First-principles data

crystal & case & theory & remark & shortest Nb–Si bond length between adsorbate and surface [angstrom] & shortest bond from adsorbate Nb to surface Nb [angstrom] & shortest I–Nb bond length between adsorbate and surface [angstrom] & shortest I–Si bond length between adsorbate and surface [angstrom] & max. Nb-I bond length (adsorbate) [angstrom] \\
\hline
N(CH3)2-precovered (3.3 nm⁻²), Si-terminated NbSi2(10-12) with adsorbed NbI5 & slab cell with a surface area of 1.53 nm² & rev-vdW-DF2 & the search may have missed a lower arrangement of the layer & 2.66 & 3.38 & 2.91 & 2.85 & 3.02 \\